Calculated properties

Ca2MnNb2O8 [C2/c, No. 15] | r2SCAN+U (remark: without LO-TO splitting) | ω_max(Γ): 792 cm^-1
BaSn2O3 [C2/m, No. 12] | r2SCAN+rVV10 (remark: has imaginary modes; without LO-TO splitting) | ω_max(Γ): 604 cm^-1